Calculated properties

Formula & Space group & System & Functional & Remark & Result & measured \\
\hline
rhombohedral Rh2Pd3(10-11) & #166 & 9.4 Å slab & optB88-vdW & - & workfunction 5.10 eV & - \\
monoclinic TiNiSnS3 & #11 & - & rVV10 & - & formation enthalpy -0.90 eV atom⁻¹ & - \\
tetradymite (Bi2Te2S) & #166 & substitutional Gd impurity at the Bi site, 1 in every 14 substituted & rVV10 & - & total magnetic moment per cell 7 μ_B; largest local magnetic moment (spin contribution) 6.878 μ_B & - \\
tetragonal Pd2CuSn & #123 & substitutional Pb impurity at the Sn site, 1 in every 8 substituted & HSE06 & doubtful: it includes the strain energy of another functional's geometry & substitution energy 0.85 eV & - \\
tetragonal Nb14VSn & #123 & substitutional Zr impurity at the Nb site (site 3 of 5), 1 in every 28 substituted & r2SCAN & - & substitution energy 0.25 eV & - \\
hexagonal VMo2CrN4 & #187 & substitutional Ti impurity at the Mo site, 1 in every 8 substituted & PET-MAD-S 1.6 (machine-learned potential) & - & substitution energy -2.59 eV & - \\
tetragonal Ta3Al2(100) & #127 & 6.9 Å slab & LDA & - & density of states within about 0.2 eV of the Fermi energy 0.801 states/eV per atom & - \\
orthorhombic Y2InN & #63 & - & r²SCAN+D3(BJ) & - & volume 20.2 A^3/atom & - \\
orthorhombic YNbIr2Sb2(110) & #31 & 8.0 Å slab & TASK & - & VBM depth below vacuum 3.42 eV & - \\
monoclinic La8PtAu2(110) & #12 & 10.0 Å slab & PBEsol & - & density of states within about 0.2 eV of the Fermi energy 1.371 states/eV per atom & - \\
cubic perovskite thallium manganese chloride & #221 & substitutional Cu impurity at the Mn site, 1 in every 6 substituted & r2SCAN & - & calculated largest energy gap near the Fermi level 2.344 eV; calculated energy gap between occupied and unoccupied states 0.000 eV & - \\
K2Ag2GeSe4 & Fddd & (010) surface, 6.8 Å film & HSE06 & - & calculated bandgap 2.56 eV & bulk K2Ag2GeSe4 (orthorhombic): band gap = 2.0 eV \\
monoclinic V2CuGa & #11 & - & PET-OMat-S (machine-learned potential) & - & volume 13.5 A^3/atom & - \\
orthorhombic Ti4NiAl7(001) & #71 & 6.0 Å slab & r2SCAN & - & workfunction 4.36 eV & - \\
In3GaAs2Sb2 & Amm2 & - & PBE0 & - & volume 30.0 A^3/atom & - \\
rhombohedral PbSnPo2(11-20) & #166 & 9.2 Å slab & PBEsol & - & γ_surf 0.29 J m⁻² & - \\
SiN2 & Pa-3 & Ru substituting for Si, 6.25% Ru & HSE06 & - & calculated largest energy gap near the Fermi level 3.291 eV; calculated energy gap between occupied and unoccupied states 1.749 eV; total magnetic moment per cell 2 μ_B; largest local magnetic moment (spin contribution) 1.571 μ_B & - \\
trigonal BaNbRhO6(11-20) & #149 & 7.9 Å slab & LDA & - & largest local magnetic moment (spin contribution) 0.392 μ_B & - \\
CuAlSTe & I212121 & Ge substituting for Al, 1 in 8 & r2SCAN & - & substitution energy 2.34 eV & - \\
tetragonal Co2PdNi & #119 & - & PBEsol & - & polycrystalline P-wave velocity 5.909 km s⁻¹; aggregate shear-wave velocity VS 3.124 km s⁻¹; Debye temperature derived from elastic moduli 459.4 K & - \\
monoclinic La3Ru2Cu4 & #12 & - & MACE-MPA-0 (machine-learned potential) & without LO-TO splitting & maximum zone-center phonon frequency (no LO-TO splitting) 217 cm-1 & - \\
TiTaSb & I4/mmm & (001) surface, 21.4 Å film & PBEsol & - & γ_surf 0.92 J m⁻² & - \\
tetragonal ordered Cs0.5K0.5MgSb0.75As0.25 & #107 & - & r2SCAN & - & hole effective mass (harmonic mean over directions) 0.560 mₑ; arithmetic mean of the Voigt and Reuss shear moduli 11.95 GPa; Young's modulus E in the Hill approximation 29.78 GPa; enthalpy of mixing ΔH_mix from the P4mm end members CsKMg2Sb2 and CsKMg2As2 10.86 meV per atom; Poisson's ratio (Voigt–Reuss–Hill average) 0.246; polycrystalline P-wave velocity 3.128 km s⁻¹ & - \\
cubic Cs2NbI6 & #225 & - & vdW-DF3-opt1 & - & density of states within about 0.4 eV of the Fermi energy 0.734 states/eV per atom & - \\